DFT results

| crystal | symmetry | case | method | work function [eV] |
|---|---|---|---|---|
| (001) orthorhombic Zr6N2O surface | Pnnm | t_film = 9.7 Å | r2SCAN | 2.94 |